Simulation summary

C6H8ClNO2 [P2_1/c, #14] by r2SCAN+rVV10 -> EFG tensor eigenvalue V_zz for N 2.09 ×10²¹ V/m², quadrupole asymmetry parameter for nitrogen 0.05, N quadrupolar coupling constant C_Q (absolute value) 1.03 MHz, highest-frequency N NQR line 0.786 MHz, EFG tensor eigenvalue V_zz for Cl 2.77 ×10²¹ V/m², quadrupole asymmetry parameter for chlorine 0.45
K4La3YTe8 [R-3m, #166] by r2SCAN+rVV10 -> EFG tensor eigenvalue V_zz for La 1.95 ×10²¹ V/m², quadrupole asymmetry parameter for lanthanum 0.22, La quadrupolar coupling constant C_Q (absolute value) 9.71 MHz, highest-frequency La NQR line 2.07 MHz, EFG tensor eigenvalue V_zz for Y 0.182 ×10²¹ V/m², quadrupole asymmetry parameter for yttrium 0.00
Y2Pd8As [P4/mmm, #123] by r2SCAN meta-GGA -> EFG tensor eigenvalue V_zz for Y -0.03 ×10²¹ V/m², EFG tensor eigenvalue V_zz for As 4.08 ×10²¹ V/m², quadrupole asymmetry parameter for arsenic 0.00, As quadrupolar coupling constant C_Q (absolute value) 30.7 MHz, highest-frequency As NQR line 15.4 MHz
Cs2SnP2 [Ibam, #72] by r2SCAN+rVV10 -> EFG tensor eigenvalue V_zz for P -8.16 ×10²¹ V/m², quadrupole asymmetry parameter for phosphorus 0.70
Rb2Sc2As2O [I4/mmm, #139] by r2SCAN+rVV10 -> EFG tensor eigenvalue V_zz for O -1.88 ×10²¹ V/m², quadrupole asymmetry parameter for oxygen 0.00, O quadrupolar coupling constant C_Q (absolute value) 1.16 MHz, highest-frequency O NQR line 0.348 MHz
FeZnGe [Pmmm, #47] by r2SCAN meta-GGA -> EFG tensor eigenvalue V_zz for Fe 2.60 ×10²¹ V/m², quadrupole asymmetry parameter for iron 0.83, EFG tensor eigenvalue V_zz for Zn 9.08 ×10²¹ V/m², quadrupole asymmetry parameter for zinc 0.44, Zn quadrupolar coupling constant C_Q (absolute value) 26.8 MHz, highest-frequency Zn NQR line 7.75 MHz
Hf2V4Cu3C3 [C2/c, #15] by r2SCAN meta-GGA -> EFG tensor eigenvalue V_zz for Hf 14.9 ×10²¹ V/m², quadrupole asymmetry parameter for hafnium 0.24, Hf quadrupolar coupling constant C_Q (absolute value) 1217 MHz, highest-frequency Hf NQR line 259 MHz
Pd2Au [Immm, #71] by r2SCAN meta-GGA -> EFG tensor eigenvalue V_zz for Pd 1.39 ×10²¹ V/m², quadrupole asymmetry parameter for palladium 0.60, Pd quadrupolar coupling constant C_Q (absolute value) 22.2 MHz, highest-frequency Pd NQR line 6.26 MHz
SrRh6Si3As [P-6m2, #187] by r2SCAN meta-GGA -> EFG tensor eigenvalue V_zz for Sr -3.93 ×10²¹ V/m², quadrupole asymmetry parameter for strontium 0.00, Sr quadrupolar coupling constant C_Q (absolute value) 29.0 MHz, highest-frequency Sr NQR line 4.84 MHz, EFG tensor eigenvalue V_zz for Si 3.02 ×10²¹ V/m², quadrupole asymmetry parameter for silicon 0.39
Ba3Sn4Bi4 [Immm] by r2SCAN+rVV10 -> EFG tensor eigenvalue V_zz for Sn -6.47 ×10²¹ V/m², quadrupole asymmetry parameter for tin 0.37
Hf2Pd3CuAl2 [P3m1, #156] by r2SCAN meta-GGA -> EFG tensor eigenvalue V_zz for Cu -1.47 ×10²¹ V/m², quadrupole asymmetry parameter for copper 0.00, Cu quadrupolar coupling constant C_Q (absolute value) 7.82 MHz, highest-frequency Cu NQR line 3.91 MHz
La3Pd4Al4 [Immm, #71] by r2SCAN meta-GGA -> EFG tensor eigenvalue V_zz for Al 1.21 ×10²¹ V/m², quadrupole asymmetry parameter for aluminum 0.85, Al quadrupolar coupling constant C_Q (absolute value) 4.29 MHz, highest-frequency Al NQR line 1.16 MHz
V2BC [Cmcm, #63] by r2SCAN meta-GGA -> EFG tensor eigenvalue V_zz for B 0.34 ×10²¹ V/m², quadrupole asymmetry parameter for boron 0.55, B quadrupolar coupling constant C_Q (absolute value) 0.329 MHz, highest-frequency B NQR line 0.173 MHz, EFG tensor eigenvalue V_zz for C -1.32 ×10²¹ V/m², quadrupole asymmetry parameter for carbon 0.04
Sr2GaSiP [P2_1/m, #11] by r2SCAN+rVV10 -> EFG tensor eigenvalue V_zz for Ga 14.3 ×10²¹ V/m², quadrupole asymmetry parameter for gallium 0.15, Ga quadrupolar coupling constant C_Q (absolute value) 59.2 MHz, highest-frequency Ga NQR line 29.7 MHz, EFG tensor eigenvalue V_zz for Si -1.19 ×10²¹ V/m², quadrupole asymmetry parameter for silicon 0.66
Mg6RhPd2 [P-3m1] by r2SCAN meta-GGA -> EFG tensor eigenvalue V_zz for Rh 0.94 ×10²¹ V/m², quadrupole asymmetry parameter for rhodium 0.00, EFG tensor eigenvalue V_zz for Pd -1.49 ×10²¹ V/m², quadrupole asymmetry parameter for palladium 0.00, Pd quadrupolar coupling constant C_Q (absolute value) 23.9 MHz, highest-frequency Pd NQR line 7.16 MHz
Y4ZrAs5 [I4/m, #87] by r2SCAN meta-GGA -> EFG tensor eigenvalue V_zz for Y 1.45 ×10²¹ V/m², quadrupole asymmetry parameter for yttrium 0.19, EFG tensor eigenvalue V_zz for Zr 4.16 ×10²¹ V/m², quadrupole asymmetry parameter for zirconium 0.00, Zr quadrupolar coupling constant C_Q (absolute value) 17.7 MHz, highest-frequency Zr NQR line 5.31 MHz